First-principles data

Compound; Space group; System; Functional; Remark; Ionization potential [eV]; measured
ScInN2; P4/mmm; (110) surface, 9.1 Å film; HSEsol; -; 4.36; -
Y2ScGaN4; Cm; (010) surface, 8.1 Å film; rev-vdW-DF2; -; 3.69; -
monoclinic YSc4N5; #12; (100) surface plane, d_slab = 18.8 Å; GGA-PBE; -; 3.79; -
tetragonal tin(IV) oxide; #137; (100) surface plane, d_slab = 14.4 Å; HSE; -; 7.64; SnO2 (P42/mnm): ionisation energy 8.6 eV
α-molybdic anhydride; #62; free-standing 2D crystal, 1-layer; vdW-DF-cx; -; 8.29; MoO3 (Pnma): ionisation energy 9.5 eV
SnGeO4; Cmmm; (100) surface, 6.5 Å film; GGA-PBE; -; 8.11; -
stishovite (silicon(IV) oxide); #136; (001) surface plane, d_slab = 4.0 Å; HSE06@PBE; -; 8.31; SiO2 (amorphous): ionisation energy 9.4 eV
monoclinic Al2B2As3Sb; #8; (010) surface plane, d_slab = 7.4 Å; PBEsol+D3(BJ); -; 4.86; -
TiS3; P21/m; sheet, 2 layers; HSE; doubtful: the run may have ended in a false, metastable or unconverged electronic or spin state; 5.84; -
chalcopyrite cadmium silicon diarsenide; -; (110) surface plane, d_slab = 6.3 Å; GGA-PBEsol; -; 5.14; -
wurtzite beryllium monoxide; -; (10-10) surface plane, d_slab = 9.3 Å; DFT-LDA; -; 7.40; -
Sn3ZnO4; Pmm2; sheet, 3 layers; DFT-LDA; doubtful; 4.10; -
monoclinic ordered Mg0.5Zn0.5Cl2; #10; free-standing 2D crystal, 2-layer stack; PBE+D3(BJ); -; 7.89; -
sodium iodide; -; (110) surface slab, roughly 11 Å in thickness, outermost Na sites occupied by Li; HSE06@PBE; -; 6.57; -
Sc2InN3; P-3m1; (10-10) surface, 11.2 Å film; HSE; -; 4.00; -
R8 elemental silicon; #148; (10-11) surface plane, slab thickness 5.8 Å, H-passivated; GGA-PBE; -; 4.74; -